According to SG4, BiMgSc (P4/nmm, No. 129) has a single-crystal elastic constant C33 of 109.7 GPa, a single-crystal elastic constant C44 of 11.56 GPa, a ν (Hill average) of 0.312, a polycrystalline longitudinal sound velocity of 3.488 km s⁻¹, a speed of sound (shear waves, polycrystal) of 1.822 km s⁻¹ and a Debye temperature Θ_D from the average sound velocity of 208.1 K.

At the r2SCAN-L level, RuFeP2 (P21/m) (+1% biaxial strain in the (001) plane, other dimensions held) shows a mean density of states in a window of roughly ±0.2 eV centred on E_F of 0.388 states/eV per atom, a spin polarization P close to the Fermi level of -23.66 % and a maximum site-projected spin moment of 0.487 Bohr magnetons.

At the r2SCAN meta-GGA level, FGeSr (R-3m, No. 166) (+2.25% shear strain between [1-100] and [11-20]) shows a directional harmonic mean hole mass ⟨1/m_h*⟩⁻¹ of 0.843 m_0, a strain energy E_s of 1.238 meV per atom and a σ_shear of 0.845 GPa.

At the r2SCAN meta-GGA level, AlBiMg2O6 (R3, No. 146) (+0.8% biaxial strain in the (0001) plane) shows an average volume per atom of 10.7 A^3/atom.